| compound | symmetry | theory | net spin moment [μB per atom] |
|---|---|---|---|
| Zr2VNi9 | P4/mmm | r2SCAN | 0.11 |
| NbFe9Al2 | P4/mmm | r2SCAN | 1.63 |
| Rb2CuNiCl6 | I4/mmm | r2SCAN+U | 0.00 |
| Rb2SrOs2O7 | I4/mmm | r2SCAN | 0.00 |
| EuMo6Se8 | R-3 | r2SCAN | 0.00 |
| YCoPdGe2 | I-4m2 | r2SCAN | 0.00 |
| FeNi15Cu4 | P4/mmm | r2SCAN | 0.61 |
| RbNa2MnBr6 | P1 | r2SCAN+U+rVV10 | 0.40 |
| BiCrBO5 | C2/c | r2SCAN+U | 0.25 |
| Ca2Sc3Sn4 | P21/c | r2SCAN | 0.10 |
| Na2SrUF8 | I-4m2 | r2SCAN+U | 0.17 |
| Zr2AuZn3 | Fmmm | r2SCAN | 0.00 |
| K3Li2RhF9 | P-3m1 | r2SCAN | 0.07 |
| Ti4Zn5Ga | C2/m | r2SCAN | 0.00 |
| Co2CrO5 | C2/c | r2SCAN+U | 0.00 |
| Ba2YPoO6 | R-3 | r2SCAN | 0.07 |
| Fe2CoB2 | P4/mbm | r2SCAN | 1.25 |
| Zr3Ag4 | I4/mmm | r2SCAN | 0.00 |
| PbMgMn2F8 | Cmmm | r2SCAN+U | 0.00 |
| PdSbO4 | I41md | r2SCAN | 0.17 |
| Ba4La2Cu2O9 | P-4n2 | r2SCAN+U | 0.00 |
| Tl2NpF6 | Cmcm | r2SCAN | 0.00 |
| Ti6NbZn5 | Cmmm | r2SCAN | 0.00 |
| MoCo2Ir | Cmcm | r2SCAN | 0.00 |